r2SCAN + one-dimensional multiphonon theory with HSE06 coupling gives a N vacancy defect paired with a C-on-N substitution in β-Si$_3$N$_4$ (space group P6$_3$/m) (N sites with 3 Si ligands, mean bond length 1.73 Å, and 3 Si ligands, mean bond length 1.74 Å, net spin moment 0 μB when the charge is 0 and 1 μB when it is -1) (remark: from an extrapolated curve; such values missed their lab check badly, and real capture can be far faster) a direct non-radiative multiphonon capture cross-section for electrons at 300 K, defect initially in charge state 0 of 5.3e-16 cm².
ωB97M-V/SMD//B3LYP-D4 gives the aqueous cleavage of the Ge-O bond of GeH2(GeH3)-OH (a cluster model of germanium) by HF with H3O⁺ (1 M pre-complexed etchant, +3 explicit H2O, associative route) (remark: this method missed its lab check; the change with temperature is unreliable; rough, as its top isn't a saddle) a ΔG‡ at 80 °C (maximum rise in G from the reactants or any prior minimum) of 19.7 kJ/mol and a per-bond log10 TST rate (rate in s⁻¹) for 1 M preassociated etchant at T = 80 °C of 10.0.
optB88-vdW//rev-vdW-DF2 gives the elementary step HCOOH* → COOH* + H* on CH$_2$CHCH$_2$-covered Ir(111) with 2.9 preadsorbed CH$_2$CHCH$_2$ per nm² (in-plane cell area 1.03 nm²) (remark: the same calculation in rev-vdW-DF2 missed its lab check on clean surfaces' barriers; any barrier to entering the layer is left out) an apparent activation energy relative to the gas-phase reactant of 0.10 eV.
r2SCAN+rVV10//rev-vdW-DF2 predicts that MoF6 adsorbed on Mo(110) precovered with 5.3 CO per nm² (1.12 nm² cell) (remark: the same calculation in rev-vdW-DF2 missed its lab check on clean surfaces; the layer rearranges into a higher form than its reference, and a lower one may exist; an adsorbed state may be short-lived) has an E$_{ads}$ (negative if bound) of -2.80 eV and a change in adsorbate binding energy from the clean surface (positive = weakened, negative = strengthened) of 0.58 eV.
LDA gives Sr-substituted wurtzite Zn$_{0.67}$Mg$_{0.33}$O (16.7% cation-site substitution) (fully relaxed, single Zn$_{24}$Mg$_{16}$Sr$_8$O$_{48}$ SQS) (remark: not checked against measurements) an a-axis lattice parameter of 3.327 Å and a cell length c of 5.190 Å.
TASK gives a Si vacancy near the Si$_2$N$_2$O/Si(001) interface (depth 5.0 Å in Si (interface 2), site coordinated by 4 Si) (remark: one site in one model; a nearby site is lower; a lower state of another sort isn't counted; the carrier is trapped on other atoms nearby; the same calculation in HSE06 missed its lab check) a defect effective U parameter centered on charge state -1 of 0.45 eV.
r2SCAN+rVV10//rev-vdW-DF2 predicts that the reaction AlClF2* → AlClF* + F* on Al-terminated D023-ZrAl3(110) (remark: the same calculation in rev-vdW-DF2 missed its lab check) has an activation energy from the adsorbed reactant of 0.61 eV and an apparent activation energy relative to the gas-phase reactant of -1.95 eV.
r²SCAN gives an interstitial Ru atom in cubic La$_2$O$_3$ a closest ruthenium–oxygen distance, charge state +5 of 1.98 Å, a closest ruthenium–oxygen distance, charge state +4 of 1.98 Å, a closest ruthenium–oxygen distance, charge state +3 of 2.12 Å, a closest ruthenium–oxygen distance, charge state +2 of 2.22 Å, a closest ruthenium–oxygen distance, charge state +1 of 2.24 Å and a closest ruthenium–oxygen distance, charge state 0 of 2.15 Å.
ωB97M-V//ωB97X-D3(BJ) gives the product complex for the gas-phase ligand-exchange reaction WBr₅ + Al(C₂H₅)₃ → W(C₂H₅)Br₄ + Al(C₂H₅)₂Br (2S+1 = 2) (remark: not checked against measurements; strong spin-orbit coupling is left out) an enthalpy change from the free reactants at 298 K of -172.1 kJ/mol.
r²SCAN predicts that an interstitial H atom in tetragonal SnO (charge +1, C1 but nearly Cs symmetry, local vibrational mode: the 3rd highest of 3, a bend or wag of H across its bond to O) (remark: the structure may be metastable in r2SCAN) has a Δω$_{harm}$ (H→D at the defect) of -210.8 cm-1, a harmonic isotopic frequency ratio ω_H/ω$_D$ (D substituted for the H atom of the defect) of 1.356 and a harmonic isotopic shift on replacing ¹⁶O with ¹⁸O at a site 0.99 Å from the defect's H of -1.8 cm-1.
HSE06 on r2SCAN geometries gives an O atom (bonded to 1 Ga and 2 Zn; 2.89 Å from the defect) at an O vacancy holding one H (charge +1; as H on metal; the missing O was bonded to 1 In, 1 Ga and 2 Zn; nearest metals Ga at 1.8 Å, Zn at 2.0 Å, In at 2.5 Å, Zn at 2.6 Å and Ga at 3.2 Å) in amorphous In-Ga-Zn oxide (In:Ga:Zn = 1:1:4) (remark: such values missed their lab check; a learned potential made the glass) a ¹⁷O quadrupole coupling constant (C_Q) of 5.88 MHz.
r2SCAN ΔSCF on r2SCAN+rVV10 geometries predicts that a C atom (in CH3; bonded to 3 H, and to Zn of the surface) of the adsorbed product of the step GaMe3 → GaMe2* + Me* on clean wz-ZnO(10$\bar{1}$0) surface (adsorbed at an areal density of 0.75/nm²) (remark: not checked against measurements; the product may have lower forms) has a C 1s core-level shift relative to C bonded to 3 H and Ga in gas-phase GaMe3 of -1.84 eV, an initial-state contribution to the C 1s core-level shift relative to C bonded to 3 H and Ga in gaseous GaMe3 of -0.30 eV and a C 1s core-level shift, final-state (screening) term, referenced to C bound to 3 H and Ga in gaseous Ga(CH3)3 of -1.54 eV.
LAK on r2SCAN geometries predicts that an O atom (bonded to 3 Ga at 1.85 to 1.97 Å) in amorphous Ga-Zn mixed oxide with a molar Ga-to-Zn ratio of 5:1 (defect-free quenched configuration #4) (remark: such values missed their lab check; a learned potential made the glass) has a ¹⁷O quadrupole coupling constant (C_Q) of 3.20 MHz.
HSE06//r2SCAN+rVV10 predicts that a single titanium adatom on a bare InP(110) surface (remark: the same calculation in r2SCAN+rVV10 missed its lab check on barriers; the adatom is metastable, as it's lower once it enters or rearranges the surface; it lies within the top layers, so is no ordinary adatom; assumes that the spin changes freely along the path) has a surface migration energy by the hopping mechanism, easiest direction of 0.528 eV and an E$_d$ (hopping, second easiest direction) of 1.354 eV.
r²SCAN predicts that an In vacancy defect paired with a Te-on-As substitution in CuAu-type In$_{0.5}$Ga$_{0.5}$As (ordered model with indium and gallium on alternate (001) planes (actual alloy mostly disordered), defect charge -2) has a Q_As (Bader, single atom at r = 2.8 Å from the defect centre) of -0.54 e, a q$_{Bader}$(As) averaged over 2 atoms 2.9 Å from the defect center of -0.53 e, a q$_{Bader}$(Ga) averaged over 2 atoms 3.3 Å from the defect center of 0.65 e, a Q_In (Bader, single atom at r = 3.4 Å from the defect centre) of 0.68 e, a q$_{Bader}$(In) averaged over 2 atoms 4.2 Å from the defect center of 0.68 e and a q$_{Bader}$(Ga) averaged over 2 atoms 4.2 Å from the defect center of 0.64 e.
DD-PBE0 on HSE06 geometries gives a Rh-on-Zr substitution in monoclinic ZrO$_2$ (charge +1, spin 1, about C1 symmetry, nucleus: O with 4 Zr at 2.14 to 2.29 Å, 3.71 Å from the atom with the most spin) an isotropic hyperfine interaction with the oxygen-17 nucleus of -1.93 MHz, an anisotropic part b of the ¹⁷O hyperfine interaction (A∥ = a$_{iso}$ + 2b) of -1.06 MHz, a ¹⁷O quadrupole coupling constant of -0.79 MHz and a Voronoi atomic spin population ρ of 0.012 electrons.
r²SCAN gives substitutional Fe in cubic Al (space group Fm$\bar{3}$m) a Fe site moment, m(Fe) of 2.31 Bohr magnetons, a defect relaxation volume of -8.0 Å³ and a shortest iron-aluminum distance of 2.76 Å.
HSE06 on r2SCAN geometries predicts that Cu_i at the Al-terminated core of the 90° Shockley partial in cubic AlAs (space group F$\bar{4}$3m) (Burgers vector 1/6⟨112⟩, line along ⟨110⟩, glide plane (111), core structure: glide set, with the double-period reconstruction, one defect per 16.1 Å of line) (remark: the same calculation in r2SCAN missed its lab check in Si; includes the potential of a charged line, which depends on the cell) has a segregation energy to the dislocation for charge state +1, sign chosen so that positive means attraction of 0.92 eV.
HSE06 ΔSCF on r2SCAN geometries gives an O atom (neighbours Zn at 1.93 Å (which has 4 O), Zn at 2.00 Å (3 O), In at 2.15 Å (5 O), Zn at 2.45 Å (6 O); 2.92 Å from the defect) at interstitial H (charge -1; as H on metal; nearest metals Zn at 1.6 Å, Zn at 1.8 Å, Zn at 2.5 Å, In at 2.9 Å and Zn at 3.3 Å) in amorphous In-Zn mixed oxide with a molar In-to-Zn ratio of 1:2 (remark: not checked against measurements; a learned potential made the glass; usually not the lowest form at this charge; without the cell's charged background, about 0.2 eV higher per unit of positive charge) a XPS chemical shift ΔE$_b$ of the O 1s level relative to its mean in the defect-free film of -0.29 eV.
r2SCAN+rVV10 + transition-state theory with a kT/h prefactor gives a Si dangling bond (backed by three Si, a centre of the Pb family) near the interface of SiO$_2$ on (001) silicon (model 3) (0.9 Å into the Si from interface 1, total charge 0, reaction: Si-H + H2O → Si-OH + H2) (remark: one path at one site in one model; not checked against measurements) a log10 k$_r$ (s⁻¹, ZPE-corrected, T = 125 °C) of -9.3 and a log10 k$_r$ (s⁻¹, ZPE-corrected, T = 400 °C) of 0.0.
r2SCAN+rVV10 gives the reaction Al-O + H2 → Al-H + H-O of one molecule with one Al-O bond in a-Al$_3$O$_3$N (at one 1.76 Å bond picked as typical, with the attacked Al bonded to 2 O and 2 N, and the leaving O to 3 Al at angles of 93° and 137° to the bond, with the molecule beside it, before it reacts) (remark: a learned potential made the glass) a d(Al–O) between the attacked and leaving atoms of 1.77 Å, a distance between the attacked Al and the attacking H of the molecule of 2.79 Å, a d(H_attacking–H_transferred) of 0.75 Å and a distance of the transferred hydrogen atom from the leaving oxygen atom of 3.29 Å.
r²SCAN gives orthorhombic ZrSi$_2$ (space group Cmcm) (C49, cell axes c < a < b, [100] tensile loading with transverse stresses relaxed to zero) a ΔV/V$_0$ at 1% tensile strain of 0.4 %, a ΔV/V$_0$ at 2.5% tensile strain of 1.1 %, a ΔV/V$_0$ at 5% tensile strain of 2.3 % and a ΔV/V$_0$ at 7.5% tensile strain of 3.5 %.
PBEsol on HSE06 geometries gives a Si antisite on the Hf site paired with a B-on-Si substitution in hafnon (HfSiO$_4$) (charge 0, spin 1/2, about C1 symmetry, nucleus: Si with 5 O at 1.68 to 1.86 Å, part of the defect, 1.68 Å from the atom with the most spin) (remark: a lower, rearranged state exists; the isotropic part lacks core polarization) a ²⁹Si Fermi contact term of 33.8 MHz and an anisotropic ²⁹Si hyperfine constant b (A∥ = a + 2b) of 1.17 MHz.
r2SCAN + T-matrix and Boltzmann transport gives a Co-on-Ge substitution in zincblende Ge$_{0.5}$Si$_{0.5}$ (space group F$\bar{4}$3m) (ordered approximant, 1×10²⁶ neutral defects/m³, unpaired electrons per defect: 1) (remark: this method missed its lab check; leaves out scattering by the defect's spin or reorientation; rough, as its electronic state depends on the k-points; the real, disordered material conducts heat much less well) a κ$_{ph}$ at T = 200 K of 41.7 W/(m K), a κ$_{ph}$ at T = 400 K of 27.9 W/(m K) and a κ$_{ph}$ at T = 600 K of 22.1 W/(m K).
RPBE on r2SCAN geometries predicts that Na impurity in cubic TaC (space group Fm$\bar{3}$m) (rich limits from the elemental reference phases or the onset of spontaneous vacancy formation, neglecting secondary compound phases) (remark: the same calculation in r2SCAN missed its lab check) has an equilibrium activation energy Q for diffusion via Ta vacancies in the Ta-rich limit, measured from its lowest-energy site of 7.80 eV and an equilibrium activation energy for diffusion by the Ta vacancy mechanism, relative to its most stable site (C-rich limit) of 7.39 eV.
PBEsol on HSE06 geometries predicts that a N vacancy defect paired with a Ge-on-Ga substitution in wurtzite GaN (space group P6$_3$mc) (charge +1, spin 1/2, about C3v symmetry, nucleus: Ge with 3 N at 1.92 Å, part of the defect and with the most spin) has a ⁷³Ge quadrupolar coupling constant of 17.3 MHz and a Voronoi atomic spin population ρ of 0.278 electrons.
rev-vdW-DF2 predicts that CF2C(O)CHC(CF)O adsorbed on Al/Cu-terminated θ-CuAl2(101) has a sum of net atomic Bader charges over the adsorbate of -2.74 e, an adsorption-induced work function change at a coverage of one adsorbate per 1.88 nm² of 0.11 eV and a highest harmonic wavenumber of the adsorbate of 3105 cm-1.
r2SCAN+rVV10 predicts that the reaction La-O + NH3 → La-NH2 + H-O of one molecule with one La-O bond in a-La$_2$Hf$_2$O$_7$ (at one 2.41 Å bond picked for a low transition state and for a low product, with the attacked La bonded to 6 O, and the leaving O to 1 Hf and 2 La at angles of 86° and 117° to the bond, in the product) (remark: a learned potential made the glass; other bonds change too) has a d(La–O) between the attacked and leaving atoms of 3.01 Å, a r(La_attacked–N_molecule) of 2.77 Å, a distance of the transferred hydrogen atom from the molecule's nitrogen atom of 1.72 Å and a distance of the transferred hydrogen atom from the leaving oxygen atom of 0.98 Å.
HSE06 on r2SCAN geometries gives an O atom (bonded to 3 Ga; to 1 In and 3 Ga without the defect; 3.03 Å from the defect) at an O vacancy holding one H (charge +1; as H on metal; the missing O was bonded to 3 In and 1 Ga; nearest metals In at 2.5 Å, In at 2.5 Å, In at 2.7 Å, Ga at 2.7 Å and In at 3.0 Å) in amorphous In-Ga oxide (In:Ga = 1:1) (remark: such values missed their lab check; a learned potential made the glass; includes a lasting rearrangement of the glass) a ¹⁷O quadrupole coupling constant (C_Q) of 4.75 MHz.
DD-RSH-CAM gives an interstitial Ar atom in triclinic ordered GeSe$_{0.75}$S$_{0.25}$ (space group P$\bar{1}$) (chemically ordered alloy) (remark: the guest may have taken a host atom's site; this charge state isn't settled) a closest argon–selenium distance, charge state +2 of 2.89 Å and a closest argon–germanium distance, charge state 0 of 2.99 Å.
PBEsol on r2SCAN geometries gives a Cu-on-Si substitution in orthorhombic RhSi (space group Pnma) (remark: not checked against measurements) a defect formation energy of dissolved Cu, chemical potentials fixed by bulk Cu and bulk Si of 2.56 eV.
ωB97X-D3(BJ) predicts that the gas-phase abstraction Ru(cymene)(tmm) + F → Ru(cyclo[C(C(CH3)2)CHCHC(CH3)CHCH])(tmm) + HF (cymene: p-cymene, tmm: trimethylenemethane) has a ΔS of reaction at 1 bar and 298 K of 20.7 J/(mol K) and a ZPE correction to ΔH$_{rxn}$ of -12.6 kJ/mol.